First-principles data

## rhombohedral ordered Zn0.5Hg0.5Te [R3m]
SevenNet-l3i5 (machine-learned potential) results
ΔE_f: -0.31 eV atom⁻¹

## monoclinic HfSnSe2Te2 [Pm], two-dimensional crystal, thickness 1 layer
LDA results
remark: doubtful: it includes the strain energy of another functional's geometry
ΔE_f: -0.54 eV atom⁻¹

## tetragonal WMoGe2Si2 [P4mm]
PET-OMat-S (machine-learned potential) results
ΔE_f: -0.18 eV atom⁻¹

## Ge3Sn2SiN8 [Pm]
PBEsol results
remark: doubtful
ΔE_f: -0.15 eV atom⁻¹

## monoclinic AgAlSSe [Cc]
LDA results
remark: doubtful: it includes the strain energy of another functional's geometry
ΔE_f: -0.70 eV atom⁻¹

## trigonal ordered Sn0.375Si0.125Ge0.5 [P3m1]
PET-OMat-S (machine-learned potential) results
ΔE_f: 0.11 eV atom⁻¹

## monoclinic ordered Ga0.25Al0.75Sb [Pm]
WC results
remark: doubtful: it includes the strain energy of another functional's geometry
ΔE_f: -0.13 eV atom⁻¹

## Ta3MoSe5S3, two-dimensional crystal
r2SCAN results
remark: doubtful: it includes the strain energy of another functional's geometry
ΔE_f: -0.96 eV atom⁻¹

## tetragonal VCr5Si2 [P-4m2]
LDA results
remark: doubtful: it includes the strain energy of another functional's geometry
ΔE_f: -0.43 eV atom⁻¹

## trigonal CsRbTiF6 [P3m1]
PBE results
remark: doubtful: it includes the strain energy of another functional's geometry
ΔE_f: -3.24 eV atom⁻¹

## hexagonal Be9Mg2Ga [P-62m]
PET-OMAD-S (machine-learned potential) results
ΔE_f: 0.33 eV atom⁻¹

## orthorhombic HfSnO4 [Pmma]
RPBE results
remark: doubtful: it includes the strain energy of another functional's geometry
ΔE_f: -2.22 eV atom⁻¹